| Compound | Space group | Method | Result |
|---|---|---|---|
| Li2BeF4 | Fd-3m | r²SCAN+rVV10 | total magnetic moment per atom 0.00 μ_B/atom |
| Mn4Fe4Co7Si5 | R3m | DFT-r2SCAN | formation energy from the elements -0.39 eV atom⁻¹ |